Relaxed structures from a DFT study of Si on Sb's site at the Ga core of the 90° Shockley partial in GaSb (F-43m)

They can include metastable forms and reference structures, such as a clean host or a free molecule. Learned potentials proposed many of the starting structures, and made any amorphous part.

The defect in the dipole's cell (Ga288Sb287Si, charge -1), relaxed in r2SCAN:
576
Lattice="21.2393 -21.3152 0.0118 23.7565 21.3152 -0.032 0 0 17.3492" pbc="T T T"
Sb 22.126 -18.211 0.011
Ga 24.604 -17.317 0.007
Sb 24.492 -14.658 0.007
Sb 16.976 -14.637 0.009
Ga 19.488 -13.75 0.012
Ga 26.957 -13.721 0.003
Sb 11.877 -11.082 0.011
Sb 19.445 -11.087 0.008
Sb 26.92 -11.078 0.001
Ga 21.955 -10.207 0.006
Sb 29.426 -7.564 -0.004
Sb 21.982 -7.546 0.006
Ga 24.489 -6.655 0.003
Ga 31.918 -6.702 0.017
Ga 9.319 -6.607 0.002
Ga 16.975 -6.645 -0.002
Sb 31.966 -4.051 0.016
Sb 24.606 -3.994 0.002
Ga 19.637 -3.11 -0.003
Ga 27.116 -3.096 -0.006
Sb 20 -0.462 0
Ga 1.245 0.444 0.031
Sb 22.848 3.104 -0.003
Sb 38.353 3.065 0.005
Sb 15.511 3.228 -0.001
Ga 25.372 4.014 -0.004
Ga 40.852 4.019 -0.011
Ga 17.988 4.051 0.001
Sb 33.097 6.611 0.021
Sb 18.063 6.685 0.005
Sb 25.498 6.671 -0.003
Ga 35.628 7.537 -0.009
Ga 20.547 7.565 -0.003
Ga 28.02 7.555 0.001
Sb 13.124 10.178 -0.017
Sb 20.575 10.212 0.001
Sb 28.066 10.217 -0.003
Ga 15.607 11.044 0.025
Ga 23.062 11.111 -0.009
Ga 30.584 11.111 0.008
Sb 23.03 13.767 -0.011
Sb 30.565 13.778 -0.015
Ga 18.056 14.574 -0.015
Ga 25.525 14.66 -0.017
Sb 25.436 17.317 -0.027
Ga 20.41 18.182 -0.017
Sb 3.788 -0.452 0.089
Ga 8.595 0.404 0.056
Ga 33.073 3.917 0.068
Sb 15.584 13.681 0.067
Ga 34.467 -3.26 0.188
Ga 14.939 0.667 0.34
Sb 34.986 -0.681 0.694
Ga 12.648 0.651 1.336
Sb 37.625 -0.654 1.92
Sb 13.224 -3.861 1.996
Sb 11.874 3.146 2.022
Sb 30.626 -11.103 2.144
Ga 13.174 -6.548 2.091
Ga 15.849 -3.052 2.141
Sb 31.101 -0.495 2.122
Ga 26.272 0.462 2.093
Ga 42.522 0.47 2.138
Ga 7.035 4.043 2.116
Ga 14.282 4.14 2.133
Ga 9.417 7.584 2.096
Sb 21.666 17.289 2.147
Ga 24.14 18.192 2.141
Sb 18.393 -18.193 2.178
Ga 20.885 -17.296 2.18
Sb 20.756 -14.643 2.176
Sb 28.191 -14.63 2.152
Ga 15.66 -13.792 2.179
Ga 23.25 -13.759 2.172
Sb 15.651 -11.104 2.169
Sb 23.202 -11.102 2.171
Ga 33.125 -10.29 2.159
Ga 10.625 -10.154 2.191
Ga 18.176 -10.207 2.179
Ga 25.691 -10.204 2.173
Sb 33.114 -7.663 2.165
Sb 25.714 -7.551 2.17
Sb 10.635 -7.46 2.174
Sb 18.208 -7.533 2.184
Ga 20.736 -6.658 2.177
Ga 28.207 -6.673 2.162
Sb 5.469 -3.969 2.189
Sb 20.855 -3.994 2.181
Sb 28.3 -4.016 2.163
Ga 38.008 -3.269 2.168
Ga 30.795 -3.154 2.187
Ga 23.382 -3.093 2.167
Ga 7.981 -3.03 2.205
Sb 16.405 -0.435 2.244
Sb 23.721 -0.443 2.151
Ga 5.093 0.447 2.245
Ga 18.895 0.443 2.202
Sb 4.598 3.092 2.168
Sb 19.142 3.099 2.173
Sb 26.632 3.109 2.152
Ga 36.937 3.865 2.166
Ga 21.638 4 2.17
Ga 29.203 3.972 2.16
Sb 29.295 6.646 2.161
Sb 36.884 6.575 2.153
Sb 21.76 6.656 2.167
Sb 14.349 6.752 2.168
Ga 31.84 7.513 2.204
Ga 16.843 7.558 2.174
Ga 24.258 7.564 2.166
Sb 16.854 10.191 2.188
Sb 24.305 10.224 2.165
Sb 31.869 10.206 2.175
Ga 19.33 11.087 2.17
Ga 26.811 11.12 2.163
Sb 19.294 13.734 2.169
Sb 26.795 13.782 2.158
Ga 21.77 14.636 2.159
Ga 29.307 14.683 2.159
Sb 23.784 20.851 2.155
Ga 35.589 -6.816 2.276
Sb 34.287 3.013 2.291
Sb 35.563 -4.184 2.376
Sb 7.683 -0.366 2.407
Ga 33.549 0.447 2.609
Sb 12.665 -0.387 3.869
Ga 12.08 -2.985 4.224
Sb 41.235 -0.464 4.244
Ga 29.868 0.451 4.242
Ga 38.66 0.453 4.202
Ga 10.671 4.098 4.222
Sb 22.133 -18.207 4.349
Sb 16.972 -14.651 4.342
Sb 24.484 -14.66 4.343
Ga 19.486 -13.762 4.343
Ga 26.963 -13.774 4.336
Sb 19.447 -11.1 4.341
Sb 26.908 -11.126 4.335
Ga 29.389 -10.255 4.32
Ga 14.395 -10.157 4.329
Ga 21.956 -10.216 4.34
Sb 21.986 -7.556 4.339
Sb 29.38 -7.622 4.33
Sb 14.41 -7.465 4.301
Ga 31.88 -6.85 4.333
Ga 24.488 -6.656 4.336
Sb 31.881 -4.232 4.33
Sb 24.601 -3.999 4.332
Ga 4.13 -3.121 4.349
Ga 19.612 -3.087 4.349
Ga 27.107 -3.106 4.328
Sb 3.766 -0.462 4.35
Sb 27.379 -0.451 4.304
Ga 1.258 0.455 4.327
Sb 15.431 3.094 4.278
Sb 22.863 3.105 4.334
Sb 38.322 3.098 4.32
Sb 8.205 3.219 4.324
Ga 17.915 3.98 4.335
Ga 25.389 4.009 4.324
Ga 40.848 4.005 4.307
Sb 18.032 6.635 4.341
Sb 10.654 6.728 4.251
Sb 25.513 6.673 4.328
Ga 20.52 7.531 4.334
Ga 35.63 7.514 4.335
Ga 13.125 7.595 4.336
Ga 28.037 7.566 4.326
Sb 13.118 10.219 4.341
Sb 20.56 10.184 4.333
Sb 28.09 10.239 4.327
Ga 23.046 11.094 4.334
Ga 30.615 11.149 4.336
Sb 23.017 13.75 4.329
Sb 30.625 13.836 4.327
Ga 18.057 14.596 4.347
Ga 25.51 14.641 4.325
Sb 25.398 17.297 4.317
Ga 20.422 18.199 4.313
Ga 24.61 -17.31 4.35
Sb 11.882 -11.103 4.353
Ga 16.955 -6.609 4.353
Ga 9.395 -6.498 4.356
Sb 39.225 -4.07 4.361
Sb 17.041 -3.936 4.364
Sb 9.415 -3.789 4.356
Sb 19.982 -0.44 4.424
Ga 15.147 0.421 4.393
Ga 22.531 0.454 4.36
Sb 30.432 3.066 4.357
Sb 33.091 6.598 4.406
Ga 15.619 11.03 4.366
Sb 15.605 13.658 4.407
Ga 34.291 -3.288 4.541
Ga 33.056 3.902 4.467
Ga 8.791 0.65 4.688
Sb 33.802 -0.693 5.065
Ga 11.071 0.638 5.699
Sb 31.15 -0.667 6.262
Sb 37.669 -0.503 6.433
Ga 42.502 0.454 6.42
Sb 11.815 3.131 6.372
Ga 9.428 7.567 6.441
Sb 18.365 -18.206 6.513
Ga 20.865 -17.311 6.517
Sb 20.743 -14.654 6.517
Sb 28.19 -14.621 6.522
Ga 23.24 -13.771 6.515
Ga 15.707 -13.74 6.51
Sb 15.674 -11.071 6.495
Sb 23.191 -11.114 6.512
Sb 30.631 -11.109 6.486
Ga 33.117 -10.255 6.521
Ga 10.626 -10.161 6.524
Ga 18.196 -10.196 6.508
Ga 25.68 -10.221 6.501
Sb 25.695 -7.571 6.506
Sb 33.109 -7.627 6.53
Sb 10.634 -7.468 6.525
Sb 18.227 -7.533 6.505
Ga 20.75 -6.657 6.507
Ga 28.189 -6.71 6.5
Ga 13.17 -6.554 6.493
Sb 28.25 -4.066 6.503
Sb 5.44 -4.004 6.512
Sb 20.868 -3.999 6.506
Sb 13.213 -3.864 6.485
Ga 30.741 -3.269 6.479
Ga 37.967 -3.168 6.509
Ga 7.94 -3.06 6.525
Ga 23.396 -3.1 6.505
Sb 23.746 -0.452 6.517
Ga 26.253 0.48 6.495
Sb 4.598 3.106 6.51
Sb 19.117 3.088 6.508
Sb 26.613 3.123 6.504
Ga 14.298 3.997 6.464
Ga 21.627 3.986 6.499
Ga 29.164 4.01 6.496
Ga 37.042 3.994 6.527
Ga 7.046 4.056 6.524
Sb 14.327 6.648 6.484
Sb 21.753 6.648 6.502
Sb 29.279 6.673 6.506
Sb 36.951 6.663 6.504
Ga 16.812 7.521 6.511
Ga 24.256 7.548 6.497
Ga 31.817 7.552 6.542
Sb 16.842 10.164 6.533
Sb 24.301 10.208 6.499
Sb 31.861 10.231 6.517
Ga 19.325 11.058 6.503
Ga 26.808 11.099 6.498
Sb 19.302 13.704 6.5
Sb 26.782 13.76 6.493
Ga 21.768 14.643 6.497
Ga 29.291 14.652 6.496
Sb 21.668 17.302 6.489
Ga 24.145 18.204 6.491
Sb 23.81 20.866 6.464
Ga 35.597 -6.804 6.58
Sb 35.57 -4.172 6.647
Ga 15.802 -3.01 6.557
Sb 7.342 -0.443 6.615
Ga 4.863 0.442 6.559
Ga 18.662 0.446 6.584
Sb 34.521 3.065 6.636
Sb 16.06 -0.35 6.744
Ga 35.24 0.492 6.944
Sb 11.071 -0.428 8.204
Ga 30.133 0.454 8.544
Sb 14.439 -7.512 8.644
Ga 11.708 -3.026 8.565
Sb 27.547 -0.454 8.596
Sb 41.39 -0.467 8.626
Ga 38.907 0.437 8.554
Sb 30.47 3.096 8.637
Ga 10.682 4.074 8.562
Sb 10.645 6.704 8.609
Ga 13.128 7.549 8.649
Sb 22.126 -18.211 8.688
Ga 24.604 -17.317 8.689
Sb 24.492 -14.658 8.683
Sb 16.976 -14.637 8.685
Ga 19.487 -13.75 8.687
Ga 26.957 -13.722 8.676
Sb 11.877 -11.082 8.704
Sb 19.445 -11.087 8.684
Sb 26.92 -11.079 8.673
Ga 14.404 -10.188 8.668
Ga 21.955 -10.206 8.681
Ga 29.412 -10.211 8.654
Sb 29.426 -7.564 8.669
Sb 21.982 -7.546 8.683
Ga 24.489 -6.656 8.677
Ga 31.918 -6.702 8.691
Ga 9.318 -6.61 8.702
Ga 16.976 -6.645 8.676
Sb 31.966 -4.051 8.69
Sb 39.212 -4.101 8.654
Sb 9.207 -3.951 8.732
Sb 17.082 -3.984 8.682
Sb 24.606 -3.994 8.678
Ga 4.181 -3.108 8.711
Ga 19.636 -3.11 8.68
Ga 27.116 -3.096 8.669
Sb 19.999 -0.462 8.679
Ga 1.242 0.444 8.711
Ga 22.512 0.456 8.66
Sb 8.267 3.089 8.663
Sb 22.847 3.103 8.673
Sb 38.353 3.065 8.68
Sb 15.507 3.223 8.677
Ga 33.073 3.917 8.744
Ga 17.984 4.049 8.677
Ga 25.371 4.013 8.672
Ga 40.851 4.019 8.664
Sb 33.097 6.611 8.699
Sb 18.062 6.683 8.68
Sb 25.497 6.67 8.673
Ga 35.628 7.537 8.671
Ga 20.545 7.563 8.672
Ga 28.02 7.554 8.677
Sb 13.123 10.178 8.658
Sb 20.574 10.211 8.676
Sb 28.066 10.217 8.674
Ga 15.607 11.043 8.7
Ga 23.061 11.11 8.668
Ga 30.583 11.111 8.689
Sb 15.584 13.681 8.741
Sb 23.029 13.766 8.665
Sb 30.564 13.777 8.679
Ga 18.056 14.573 8.659
Ga 25.523 14.658 8.666
Sb 25.431 17.316 8.66
Ga 20.41 18.182 8.658
Sb 3.784 -0.453 8.778
Ga 8.599 0.403 8.769
Ga 34.467 -3.26 8.862
Ga 14.925 0.665 9.026
Sb 34.986 -0.681 9.368
Ga 12.638 0.635 10.041
Sb 37.625 -0.654 10.594
Sb 13.176 -3.85 10.726
Sb 11.871 3.139 10.701
Sb 28.19 -14.625 10.826
Ga 23.25 -13.759 10.848
Sb 15.65 -11.103 10.847
Sb 23.203 -11.102 10.845
Sb 30.626 -11.101 10.819
Ga 33.126 -10.289 10.834
Ga 25.691 -10.204 10.846
Sb 33.114 -7.662 10.839
Sb 25.714 -7.551 10.844
Ga 28.208 -6.673 10.836
Ga 13.155 -6.536 10.765
Sb 28.301 -4.015 10.837
Ga 38.007 -3.269 10.842
Ga 15.811 -3.053 10.83
Ga 23.384 -3.094 10.843
Sb 31.102 -0.495 10.796
Sb 23.721 -0.443 10.827
Ga 26.272 0.463 10.769
Ga 42.521 0.47 10.814
Sb 4.603 3.086 10.845
Sb 19.139 3.096 10.848
Sb 26.632 3.11 10.827
Ga 36.937 3.865 10.842
Ga 21.634 3.999 10.845
Ga 29.203 3.975 10.835
Ga 7.034 4.05 10.796
Ga 14.279 4.136 10.811
Sb 29.296 6.649 10.837
Sb 36.885 6.575 10.831
Sb 14.347 6.748 10.844
Sb 21.759 6.655 10.842
Ga 9.417 7.586 10.772
Ga 16.84 7.555 10.85
Ga 24.257 7.565 10.841
Sb 24.306 10.224 10.84
Ga 19.329 11.086 10.845
Ga 26.812 11.123 10.841
Sb 19.293 13.733 10.844
Sb 26.798 13.784 10.836
Ga 21.767 14.635 10.835
Sb 21.662 17.288 10.824
Ga 24.134 18.19 10.823
Sb 23.781 20.85 10.834
Sb 18.393 -18.193 10.853
Ga 20.885 -17.296 10.857
Sb 20.756 -14.643 10.851
Ga 15.659 -13.791 10.855
Ga 18.175 -10.206 10.855
Ga 10.62 -10.127 10.876
Sb 18.207 -7.534 10.863
Sb 10.617 -7.43 10.89
Ga 20.735 -6.659 10.853
Sb 5.515 -3.954 10.88
Sb 20.856 -3.995 10.86
Ga 30.796 -3.153 10.861
Sb 16.396 -0.441 10.923
Ga 5.111 0.437 10.931
Ga 18.886 0.44 10.879
Ga 31.84 7.519 10.881
Sb 16.853 10.189 10.863
Sb 31.871 10.213 10.856
Ga 29.307 14.699 10.856
Ga 35.589 -6.816 10.951
Sb 35.563 -4.184 11.05
Sb 34.288 3.013 10.966
Ga 8.079 -3.092 11.071
Sb 7.692 -0.405 11.105
Ga 33.549 0.447 11.284
Sb 12.632 -0.456 12.548
Ga 11.803 -3.048 12.898
Sb 41.233 -0.465 12.919
Ga 29.869 0.452 12.917
Ga 38.659 0.453 12.877
Ga 10.673 4.102 12.898
Sb 10.655 6.732 12.926
Sb 22.136 -18.207 13.023
Ga 24.614 -17.313 13.024
Sb 16.973 -14.651 13.017
Sb 24.485 -14.662 13.017
Ga 19.486 -13.762 13.018
Ga 26.962 -13.769 13.01
Sb 11.879 -11.096 13.029
Sb 19.448 -11.1 13.016
Sb 26.907 -11.122 13.01
Ga 29.389 -10.253 12.994
Ga 21.956 -10.217 13.014
Ga 14.391 -10.147 13.003
Sb 21.987 -7.557 13.014
Sb 29.381 -7.62 13.004
Sb 14.397 -7.457 12.977
Ga 31.881 -6.849 13.008
Ga 24.489 -6.657 13.011
Ga 16.944 -6.608 13.028
Ga 9.393 -6.281 13.03
Sb 31.881 -4.232 13.005
Sb 39.222 -4.071 13.036
Sb 24.605 -4 13.006
Sb 17.032 -3.936 13.038
Si 9.389 -3.802 13.021
Ga 4.142 -3.134 13.025
Ga 19.605 -3.088 13.024
Ga 27.109 -3.105 13.002
Sb 3.765 -0.471 13.025
Sb 27.38 -0.45 12.978
Ga 1.262 0.454 13.001
Ga 22.529 0.454 13.035
Sb 15.42 3.077 12.952
Sb 22.863 3.105 13.008
Sb 30.432 3.068 13.032
Sb 38.322 3.097 12.994
Sb 8.206 3.231 13
Ga 17.905 3.971 13.009
Ga 25.389 4.012 12.999
Ga 40.848 4.005 12.982
Sb 18.028 6.629 13.016
Sb 25.516 6.677 13.002
Ga 20.516 7.528 13.008
Ga 35.629 7.52 13.01
Ga 13.126 7.597 13.01
Ga 28.04 7.576 13.001
Sb 13.118 10.221 13.015
Sb 20.559 10.181 13.008
Sb 28.099 10.25 13.001
Ga 15.619 11.03 13.041
Ga 23.044 11.093 13.008
Ga 30.622 11.183 13.011
Sb 23.016 13.749 13.004
Sb 30.664 13.871 13.002
Ga 18.056 14.596 13.022
Ga 25.508 14.642 13
Sb 25.403 17.297 12.992
Ga 20.417 18.199 12.988
Sb 19.979 -0.441 13.098
Ga 15.109 0.396 13.065
Ga 33.056 3.905 13.141
Sb 33.092 6.601 13.081
Sb 15.605 13.658 13.081
Ga 34.291 -3.287 13.216
Ga 8.777 0.663 13.361
Sb 33.802 -0.693 13.74
Ga 11.066 0.643 14.353
Sb 31.15 -0.667 14.936
Ga 8.055 -3.111 14.992
Sb 11.818 3.13 15.045
Sb 13.167 -3.852 15.104
Sb 37.668 -0.502 15.109
Ga 42.502 0.454 15.094
Ga 14.299 3.998 15.135
Ga 9.428 7.572 15.115
Ga 29.293 14.671 15.149
Sb 23.809 20.866 15.136
Sb 18.366 -18.206 15.187
Ga 20.865 -17.311 15.19
Sb 20.743 -14.654 15.191
Sb 28.188 -14.613 15.196
Ga 23.241 -13.771 15.188
Ga 15.707 -13.738 15.184
Sb 15.673 -11.069 15.167
Sb 23.191 -11.114 15.187
Sb 30.631 -11.105 15.161
Ga 33.117 -10.253 15.196
Ga 18.195 -10.195 15.182
Ga 25.68 -10.221 15.177
Ga 10.62 -10.132 15.188
Sb 25.696 -7.57 15.181
Sb 33.109 -7.626 15.205
Sb 18.225 -7.533 15.176
Sb 10.614 -7.437 15.158
Ga 20.749 -6.658 15.18
Ga 28.189 -6.71 15.176
Ga 13.15 -6.538 15.168
Sb 28.251 -4.066 15.178
Sb 5.499 -3.987 15.168
Sb 20.871 -4 15.175
Ga 30.742 -3.269 15.154
Ga 37.966 -3.168 15.185
Ga 23.398 -3.1 15.177
Ga 15.765 -3.014 15.218
Sb 23.746 -0.451 15.19
Ga 4.887 0.435 15.221
Ga 26.254 0.481 15.168
Sb 4.604 3.101 15.182
Sb 19.115 3.086 15.181
Sb 26.613 3.125 15.178
Ga 21.626 3.986 15.172
Ga 29.165 4.013 15.17
Ga 37.043 3.994 15.201
Ga 7.044 4.067 15.195
Sb 14.328 6.649 15.158
Sb 21.753 6.647 15.176
Sb 29.281 6.676 15.179
Sb 36.951 6.663 15.175
Ga 16.812 7.521 15.184
Ga 24.256 7.55 15.171
Ga 31.818 7.559 15.214
Sb 16.842 10.164 15.207
Sb 24.303 10.21 15.172
Sb 31.862 10.238 15.186
Ga 19.325 11.057 15.177
Ga 26.809 11.104 15.169
Sb 19.302 13.704 15.175
Sb 26.788 13.765 15.165
Ga 21.767 14.643 15.17
Sb 21.666 17.301 15.162
Ga 24.142 18.203 15.159
Ga 35.597 -6.803 15.255
Sb 35.569 -4.172 15.323
Sb 7.353 -0.491 15.265
Ga 18.657 0.445 15.256
Sb 34.522 3.066 15.31
Sb 16.055 -0.355 15.411
Ga 35.24 0.493 15.619
Sb 11.072 -0.423 16.867
Ga 11.709 -3.024 17.21
Ga 38.907 0.437 17.229
Ga 30.133 0.454 17.219
Ga 10.681 4.075 17.23
Ga 14.404 -10.187 17.34
Ga 29.412 -10.21 17.329
Sb 14.439 -7.511 17.306
Sb 39.213 -4.1 17.329
Sb 17.084 -3.984 17.332
Sb 9.205 -3.949 17.318
Ga 4.187 -3.107 17.343
Sb 27.547 -0.454 17.27
Sb 41.391 -0.467 17.3
Ga 22.513 0.456 17.333
Sb 8.265 3.09 17.327
Sb 30.47 3.096 17.31
Sb 10.645 6.705 17.282
Ga 13.129 7.549 17.322
